Calculated properties

aqueous [Cd(C4H4O6)(OH)(H2O)2]⁻, distorted octahedral, singlet, ligand bound by 2 alcohol OH and 1 carboxyl O, protonated at coordinated alcohol O ×2; ligand, in any protonation state: L-tartrate by ωB97M-V/SMD//B3LYP-D4 with no outer waters → E(HOMO) -9.770 eV, LUMO energy (may be a diffuse state) 0.550 eV, solvation free energy (continuum model) -385.0 kJ/mol, total dipole moment (COM origin) 15.35 D
aqueous [Bi(C2O4)2(H2O)3]⁻ ion, distorted pentagonal bipyramidal, singlet, ligand bound by 4 carboxyl O; ligand, in any protonation state: oxalate by ωB97M-V/SMD//B3LYP-D4 with no outer waters → E(HOMO) -9.812 eV, LUMO energy (may be a diffuse state) 0.659 eV, solvation free energy (continuum model) -461.3 kJ/mol, total dipole moment (COM origin) 29.76 D